## orthorhombic copper tantalum oxide Cu6TaO8 [F222]
r2SCAN+U results
Bader volume averaged over Cu sites: 14.0 Å3
Bader volume averaged over Ta sites: 8.9 Å3
Bader volume averaged over O sites: 11.6 Å3

## hexagonal intermetallic TiPtAl [P63/mmc]
r2SCAN results
Bader volume averaged over Ti sites: 10.4 Å3
Bader volume averaged over Pt sites: 28.7 Å3
Bader volume averaged over Al sites: 6.8 Å3

## orthorhombic calcium silver hafnium fluoride CaAg2HfF8 [Pmmm]
r2SCAN results
Bader volume averaged over Ag sites: 19.5 Å3
Bader volume averaged over Ca sites: 11.6 Å3
Bader volume averaged over Hf sites: 9.6 Å3
Bader volume averaged over F sites: 13.2 Å3

## townendite (Na8ZrSi6O18)
r2SCAN results
Bader volume averaged over Na sites: 8.4 Å3
Bader volume averaged over Zr sites: 9.9 Å3
Bader volume averaged over Si sites: 2.8 Å3
Bader volume averaged over O sites: 17.2 Å3

## tetragonal strontium calcium zinc nitride Sr2CaZnN [P4/mmm]
r2SCAN+rVV10 results
Bader volume averaged over Sr sites: 21.7 Å3
Bader volume averaged over Ca sites: 16.5 Å3
Bader volume averaged over Zn sites: 50.8 Å3
Bader volume averaged over N sites: 21.7 Å3

## tetragonal CmSi2 [I41/amd]
r2SCAN results
Bader basin volume averaged over Cm sites: 20.1 Å3
Bader volume averaged over Si sites: 19.0 Å3

## Ca2RuZnN [P4/mmm]
r2SCAN results
Bader volume averaged over Ca sites: 13.5 Å3
Bader volume averaged over Ru sites: 25.5 Å3
Bader volume averaged over Zn sites: 28.6 Å3
Bader volume averaged over N sites: 12.6 Å3

## Ca2BiGaO6 [P21/c]
r2SCAN results
Bader volume averaged over Ca sites: 11.5 Å3
Bader volume averaged over Bi sites: 12.2 Å3
Bader volume averaged over Ga sites: 7.0 Å3
Bader volume averaged over O sites: 13.2 Å3

## C4H7N7O4 [P-1]
r2SCAN+rVV10 results
Bader volume averaged over C sites: 6.8 Å3
Bader volume averaged over H sites: 4.5 Å3
Bader volume averaged over O sites: 15.5 Å3
Bader volume averaged over N sites: 11.1 Å3

## Ta2VPt3 [Pmma]
r2SCAN results
Bader volume averaged over Ta sites: 13.2 Å3
Bader volume averaged over V sites: 10.3 Å3
Bader volume averaged over Pt sites: 19.0 Å3

## Ba7AuBi2O2 [I4/mmm]
r2SCAN+rVV10 results
Bader volume averaged over Ba sites: 29.3 Å3
Bader volume averaged over Au sites: 50.1 Å3
Bader volume averaged over Bi sites: 61.2 Å3
Bader volume averaged over O sites: 16.3 Å3

## monoclinic hafnium molybdenum arsenide HfMoAs4 [Cm]
r2SCAN results
Bader volume averaged over Hf sites: 13.3 Å3
Bader volume averaged over Mo sites: 14.4 Å3
Bader volume averaged over As sites: 20.6 Å3

## monoclinic lithium scandium plutonium sulfide LiScPu2S4 [P2/m]
r2SCAN results
Bader volume averaged over Li sites: 3.7 Å3
Bader volume averaged over Sc sites: 10.7 Å3
Bader volume averaged over Pu sites: 20.7 Å3
Bader volume averaged over S sites: 26.6 Å3

## rhombohedral AgHg3SbO6 [R-3c]
r2SCAN results
Bader volume averaged over Ag sites: 19.1 Å3
Bader volume averaged over Hg sites: 21.6 Å3
Bader volume averaged over Sb sites: 8.9 Å3
Bader volume averaged over O sites: 12.8 Å3

## orthorhombic ordered YMg0.25Zn0.75 [Pmmm]
r2SCAN results
Bader volume averaged over Y sites: 19.0 Å3
Bader volume averaged over Mg sites: 21.9 Å3
Bader volume averaged over Zn sites: 30.8 Å3

## monoclinic KSb2O4(PO4) [C2/c]
r2SCAN results
Bader volume averaged over K sites: 21.2 Å3
Bader volume averaged over Sb sites: 8.9 Å3
Bader volume averaged over P sites: 2.7 Å3
Bader volume averaged over O sites: 15.2 Å3